Calculated properties

We ran LDA on CaIn2 (P63/mmc) and found that its formation energy is -0.56 eV/atom.

We ran PBEsol on MoTaW2 (P4/mmm) and found that its formation energy is -0.08 eV/atom.

When Mg4Te3Se (Cm) is calculated with LDA, the formation energy is -0.93 eV/atom.

When In4Sb3P (P-43m) is calculated with PBEsol, the formation energy is -0.07 eV/atom.